When TiMnPb [P63/mmc] is calculated with DFT (r2SCAN) (remark: doubtful), the magnetization M is 0.68 μ_B/atom.
We ran DFT (PBEsol) on ScNb2Mn3 [P4/mmm] (at 2 GPa) and found that its magnetization M is 0.19 μ_B/atom.
When Ba2RuGaO6 [Fm-3m] is calculated with DFT (LDA) (remark: not the ground state), the magnetization M is 0.24 μ_B/atom.
We ran DFT (r2SCAN) on D03 Fe3Ga and found that its magnetization M is 1.92 μ_B/atom.
We ran r²SCAN+rVV10 on FeTaO4 [I-4m2] (ε_biax = -2.4% in the (001) plane) and found that its magnetization M is 0.00 μ_B/atom.
When ScTiMn4 [F-43m] is calculated with AM05 (remark: doubtful), the magnetization M is 0.57 μ_B/atom.
We ran MS1 on LiFeF4 [Cmmm] and found that its magnetization M is 0.00 μ_B/atom.
When Mg3Mn3Se4Te2 [P3m1] (ε_biax = +2% in the (0001) plane) is calculated with AM05+U (remark: not the ground state), the magnetization M is 1.25 μ_B/atom.
When SmAs2O4Br [P4/mmm] is calculated with DFT (PBEsol), the magnetization M is 0.62 μ_B/atom.
We ran DFT (PBEsol) on Mn2C [I4/mcm] (on the lattice of Mn2B) and found that its magnetization M is 0.35 μ_B/atom.
When MnV3Se8 [P-3m1] is calculated with vdW-DF-cx, the magnetization M is 0.48 μ_B/atom.
When Fe3CoNi [Cmcm] is calculated with SOGGA, the magnetization M is 1.94 μ_B/atom.